{"formula": "BaCu₄As₂", "sg": "Cmmm, no. 65", "case": "at p = 10 GPa", "xc": "optB86b-vdW", "average DOS within approximately ±0.2 eV of the Fermi level [states/eV per atom]": 0.361}
{"formula": "Ta4Ni3", "sg": "P6/mmm", "xc": "r2SCAN", "average DOS within approximately ±0.2 eV of the Fermi level [states/eV per atom]": 0.840}
{"formula": "TiTa₂W₃", "sg": "P4/mmm, no. 123", "xc": "LDA (VWN)", "average DOS within approximately ±0.2 eV of the Fermi level [states/eV per atom]": 1.061}
{"formula": "dihafnium silicide", "sg": "I4/mcm, no. 140", "xc": "LDA", "average DOS within approximately ±0.2 eV of the Fermi level [states/eV per atom]": 0.415}